Calculations on rhombohedral PbSnS2(10-10) (R-3m) (5.9 Å thick) with LAK (remark: doubtful: it includes the strain energy of another functional's geometry) yield a surface formation energy of 0.20 J/m^2.
With DFT-PBE, we obtain for monoclinic Ga3Al3Sb2P4 (Cm) (remark: doubtful: it includes the strain energy of another functional's geometry) a ΔH_mix relative to GaAlP2 (Cm) and GaAlSb2 (Cm) of 32.01 meV/atom.
Calculations on a neutral Sb vacancy (site 4 of 5) in triclinic BiSb5S4Te5 (P1) (30-atom cell, chemical potentials of the pure elements) with r2SCAN+D3(BJ) yield an energy of formation of 1.85 eV.
With DFT-PBEsol, we obtain for NaCl-type lutetium bismuthide a volume per atom of 28.8 A^3/atom.
With rVV10, we obtain for trigonal TaNb3S8 (P-3m1) a volume per atom of 20.0 A^3/atom.
Calculations on neutral interstitial Cu in fergusonite lanthanum niobate (periodic cell with 24 atoms) with DFT-PBEsol (remark: doubtful) yield a total magnetic moment per cell of 0.001 μ_B and a largest local spin magnetic moment μ_spin of 0.000 μ_B.
Calculations on a neutral N vacancy (site 2 of 4) in alpha-silicon nitride (28-atom cell, Si-rich growth conditions) with MACE-MPA-0+D3(BJ) (machine-learned potential) yield an energy of formation of 2.72 eV.
With PBEsol+D3(BJ), we obtain for a sheet of BaSnF4 (P4/nmm) (1 layer) a cleavage energy E_cl of 0.55 J/m^2.
Calculations on Sn substituting for Si in NiSiAs (F-43m) (1 in 8) with PET-OMat-S (machine-learned potential) yield a ΔE_sub of 0.32 eV.
With DFT-PBE, we obtain for tetragonal WTiO4(100) (I-4m2) (5.9 Å thick) a work function of 4.34 eV.
Calculations on the (001) surface of Zn2As3I (C2/c) (3.9 Å film) with DFT-PBE yield a CBM depth below vacuum of 3.85 eV.
Calculations on the (11-20) surface of ScInO3 (R3c) (5.4 Å film) with HSE03 yield a calculated direct band gap of 3.160 eV.
Calculations on S substituting for N (site 1 of 2) in gamma-Nb4N3 (I4/mmm) (1 in 15) with DFT-PBE yield a ΔE_sub of 2.59 eV.
Calculations on tetragonal Ba2ZrTiO6 (P4mm) with rigid-ion Morse (force field) (remark: doubtful) yield a volume per atom of 13.8 A^3/atom.
With DFT-PBEsol, we obtain for Co2GaAl2 (P3m1) a density of states within about 0.4 eV of the Fermi energy of 0.726 states/eV per atom.
With DFT-PBE, we obtain for tetragonal Fe2CoPd (P4/mmm) a bulk modulus of 169 GPa.